DFT results

At the r²SCAN level, TaIr5 in C2/m (on the lattice of TaPt5) (remark: without LO-TO splitting) shows a highest zone-center phonon of 152 cm-1.